Simulation summary

Me-amd/Ni2Al3(10-11) (Al-terminated), 1.21 nm² cell, Me-amd: N,N'-dimethylacetamidinate; r2SCAN+rVV10//rev-vdW-DF2 (remark: not checked against measurements; a forced packing, past saturation); mean formation energy per adsorbate at 5.0 per nm², referenced to CH4(g), NH3(g) and H2(g): 4.23 eV
layer of I atoms on the Al-terminated (110) facet of D0₂₃-type ZrAl3, 1.47 nm² cell; rev-vdW-DF2 (remark: not checked against measurements; the surface itself rearranges; at best metastable in rev-vdW-DF2; may be far too high, as forms that rebuild the surface were set aside); integral formation energy per adsorbate at 7.5 nm⁻², referred to gaseous I2: -1.40 eV
adsorbed NH2 on the Al/Ru-terminated (110) surface of RuAl, 1.01 nm² cell; r2SCAN+rVV10//rev-vdW-DF2 (remark: not checked against measurements; lies above a mixture of thinner and denser layers in rev-vdW-DF2; the slab's lower magnetic state isn't used); integral formation energy per adsorbate at 12.8 nm⁻², NH3(g)/H2(g) references: -0.25 eV
an adlayer of CN on Al/Cu-terminated θ-CuAl2(101), 1.41 nm² cell; RPBE//rev-vdW-DF2 (remark: not checked against measurements); mean formation energy per adsorbate at 0.7 per nm², referenced to CH4(g), NH3(g) and H2(g): 2.80 eV
NH* on Ir(100), 1.19 nm² cell; optB88-vdW//rev-vdW-DF2 (remark: lies above a mixture of thinner and denser layers in rev-vdW-DF2); integral formation energy per adsorbate at 11.8 nm⁻², NH3(g)/H2(g) references: 0.34 eV
atomic Cl adlayer on Rh(100), 1.16 nm² cell; RPBE//rev-vdW-DF2 (remark: lies above a mixture of thinner and denser layers in rev-vdW-DF2); integral formation energy per adsorbate at 11.2 nm⁻², referred to gaseous Cl2: -0.90 eV
adlayer of dmap on Al-terminated NiAl(100), 1.0 nm² cell, dmap: 1-dimethylamino-2-propoxide; rev-vdW-DF2 (remark: not checked against measurements; a forced packing, past saturation); mean energy of formation per adspecies at a surface density of 5.0 nm⁻², relative to CH4, H2O, NH3 and H2 gases: 3.21 eV; mean energy of formation per adspecies at a surface density of 6.0 nm⁻², relative to CH4, H2O, NH3 and H2 gases: 4.03 eV
adlayer of dmap on Al/Cu-terminated η2-CuAl(001) (axes b < c < a), 1.23 nm² cell, dmap: 1-dimethylamino-2-propoxide; RPBE//rev-vdW-DF2 (remark: not checked against measurements; may be far too high, as forms that rebuild the surface were set aside); mean energy of formation per adspecies at a surface density of 4.1 nm⁻², relative to CH4, H2O, NH3 and H2 gases: 5.86 eV